Crystal	Space group	Case	Theory	Remark	Result
Al4GaN5	I4/m, no. 87	-	r2SCAN+D4	doubtful	orientationally averaged effective hole mass (harmonic average) 0.589 m0
AgAl2LiS4	I-4, no. 82	-	PBEsol	-	orientationally averaged effective hole mass (harmonic average) 1.591 m0; Hill shear modulus 21.99 GPa; Young's modulus (Voigt–Reuss–Hill average) 58.67 GPa; second-order elastic constant C11 78.93 GPa; second-order elastic constant C12 46.53 GPa; second-order elastic constant C13 51.06 GPa
GeS4Si	I41/a, no. 88	-	r2SCAN+D3(BJ)	doubtful	orientationally averaged effective hole mass (harmonic average) 0.940 m0; ν (Hill average) 0.250
Cl6NbRb	R-3, no. 148	-	AM05	doubtful	orientationally averaged effective hole mass (harmonic average) 2.542 m0
Na2SSeSr	C2/m, no. 12	-	PBEsol	-	orientationally averaged effective hole mass (harmonic average) 0.767 m0; mixing energy relative to SrNa2S2 and SrNa2Se2 in the P-3m1 structure 6.414 meV per atom
TaOI2	C2/m	sheet, 2 layers	rVV10	doubtful	orientationally averaged effective hole mass (harmonic average) 1.244 m0
zirconium diselenide	P63mc, no. 186	2D slab, 4 layers thick	r2SCAN+rVV10	-	orientationally averaged effective hole mass (harmonic average) 0.203 m0
PtSe6SnTi	P312, no. 149	2D slab, 2 layers thick	rVV10	-	orientationally averaged effective hole mass (harmonic average) 0.257 m0